Computed values

At the r²SCAN level, the fcc Rh Σ11 (113)[1-10] symmetric tilt GB with N at the boundary (interstitial solute, 1.19×10¹⁴ atoms/cm²) shows a nearest-neighbor N-Rh distance (shortest) of 1.91 Å, a QTAIM (Bader) atomic charge of the N solute of -0.87 e and a dilation normal to the GB plane relative to the clean GB of 0.06 Å.